DFT results

DFT-HSE06 predicts that the hydrogen-indium pair (H_i–In_Hf) in monoclinic HfO2 [P21/c, monoclinic] (charge +1, spin 1/2, about C1 symmetry, nucleus: Hf with 7 O at 2.07 to 2.20 Å, 2.07 Å from the atom with the most spin) (remark: the isotropic part lacks core polarization) has a ¹⁷⁷Hf Fermi contact hyperfine interaction of -22.5 MHz and an axial part (A∥ − A_iso)/2 of the ¹⁷⁷Hf hyperfine tensor of 0.74 MHz.